Simulation summary

## hexagonal CuZnBa (P-6m2, No. 187), in the unit cell of BaAuCu
r2SCAN results
density of states within about 0.2 eV of the Fermi energy: 0.673 states/eV per atom
mean magnitude of the group velocity on the Fermi surface: 5.295 10⁵ m/s
Drude plasma energy ħω_p averaged over directions: 4.946 eV
ab-plane unscreened plasma frequency: 5.261 eV
directionally averaged resistivity–mean free path product: 13.26 10⁻¹⁶ Ω m²
bulk resistivity × MFP, basal plane: 12.54 10⁻¹⁶ Ω m²

## MgNb2Ni3 (P4/mmm), -0.8% biaxial strain in the (001) plane
PBEsol+SOC results
density of states within about 0.2 eV of the Fermi energy: 0.683 states/eV per atom

## tetragonal PdZr₂Hf (P4/mmm, No. 123)
PBEsol results
density of states within about 0.2 eV of the Fermi energy: 0.858 states/eV per atom
mean magnitude of the group velocity on the Fermi surface: 3.442 10⁵ m/s
Voigt–Reuss–Hill shear modulus: 49.52 GPa
aggregate Young's modulus Y (VRH): 131.4 GPa
elastic constant C11: 201.3 GPa
elastic constant C12: 77.90 GPa

## cubic Cr₂Ti (Fd-3m, No. 227), shear strain of +1.12% between the [001] and [110] directions
PBEsol results
density of states within about 0.2 eV of the Fermi energy: 0.540 states/eV per atom
strain energy per atom: 0.403 meV/atom
shearing stress: 0.911 GPa